First-principles data

Cl substituting for Co at the coincidence interface of B20 CoSi(001) with Ta-terminated WC-type TaN(0001), one solute atom per 1.54 nm², with TaN strained -0.5% and -1.5% to fit a 8:21 surface-cell match at 0° rotation; r2SCAN meta-GGA (remark: not checked against measurements; an idealized interface, with no sites tried inside the TaN; the host has moments that may be an artifact; the interface was relaxed in a higher electronic state; the conductor would break within itself first); free-surface segregation energy from a substitutional site in bulk CoSi (negative if bound) (solute on the TaN fracture surface) -9.37 eV